| compound | space group | case | theory | remark | result |
|---|---|---|---|---|---|
| AcFBrI | R3m | 2D form, thickness 1 layer | optB86b-vdW | doubtful | EA 3.1 eV |
| Ta5B2P | Fmmm | Hf substituting for Ta (4-fold site), 1 in 20 | PET-OMat-S (machine-learned potential) | - | ΔE_sub 0.8 eV |